According to HSE06, the point defect C_i in α-Ga2O3 (remark: this charge state isn't settled) has a closest carbon–oxygen distance, charge state +4 of 1.29 Å, a closest carbon–oxygen distance, charge state +2 of 1.43 Å, a closest carbon–oxygen distance, charge state -1 of 1.33 Å and a closest carbon–oxygen distance, charge state -2 of 1.42 Å. At the LDA level, zb-AlN:Mg,Ti with Mg on 8.33% and Ti on 8.33% of cation sites (zero external stress, random alloy modelled by one Al40Mg4Ti4N48 SQS) (remark: not checked against measurements) shows an a-axis lattice constant of 4.383 Å. At the HSE06 level, the point defect N_i in ZB GaAs (charge 0, spin 1/2, about C2v symmetry, nucleus: As with 1 N at 1.78 Å and 2 Ga at 2.41 Å, with the most spin) shows a ⁷⁵As NQCC of -98.4 MHz, an asymmetry of the EFG tensor of 0.30, a net spin within the atom's Voronoi cell of 0.661 electrons, an integrated s spin density inside the atomic PAW sphere of 0.011 electrons, a l = 1 component of the spin population in the atom's PAW sphere of 0.328 electrons and a d-projected spin magnetization within the atom's PAW sphere of 0.001 electrons. At the optB88-vdW//rev-vdW-DF2 level, the reaction SiClCH2CHCH2* → CH2CHCH2* + SiCl* on Si-terminated CoSi2(111) (remark: not checked against measurements) shows a reaction energy for separately adsorbed reactants and products of 0.23 eV.